Calculated properties

| Compound | Space group | Theory | Result |
|---|---|---|---|
| Mg2Ir5PtB2 | P4/mbm | DFT (r2SCAN) | mean Bader charge (Mg) 1.66 e; mean Bader charge (Ir) -0.66 e; mean Bader charge (Pt) -0.35 e; mean Bader charge (B) 0.17 e |
| TbIrGe2 | Immm | DFT (r2SCAN) | mean Bader charge (Tb) 1.64 e; mean Bader charge (Ir) -1.36 e; mean Bader charge (Ge) -0.14 e |
| C3H7N9O | P21/c | r2SCAN+rVV10 | mean Bader charge (C) 1.34 e; mean Bader charge (H) 0.50 e; mean Bader charge (O) -1.14 e; mean Bader charge (N) -0.71 e |
| NpRu2Si2 | No. 139 | DFT (r2SCAN) | mean Bader charge (Np) 1.58 e; mean Bader charge (Ru) -1.02 e; mean Bader charge (Si) 0.23 e |